Simulation summary

BaSr2SnO (space group P4/mmm) / HSE / calculated energy gap: 0.00 eV